r2SCAN predicts that CaNi₃Sb₂ [C2/m] has a bulk modulus of 103 GPa.
r2SCAN gives YCr(BO₃)₂ [R3̄] a bulk modulus of 177 GPa.